DFT results

Crystal, Space group, Case, Method, Remark, "Equilibrium E_a for Ni-vacancy-assisted diffusion from the ground-state site, Ni-rich [eV]", "Q (V_Ni mechanism, equilibrium, Si-rich, from the most stable site) [eV]"
Ni2Si (dinickel silicide), "Pnma, No. 62", "V dissolved, rich limits set by the pure elements or spontaneous vacancies, ignoring other compounds", r²SCAN, this method missed its lab check, 3.36, 1.95
NiSi2 (nickel disilicide), "Fm-3m, No. 225", "Ru dissolved, rich limits set by the pure elements or spontaneous vacancies, ignoring other compounds", PBEsol on r2SCAN geometries, the same calculation in r2SCAN missed its lab check; this route is in doubt, 6.59, 5.03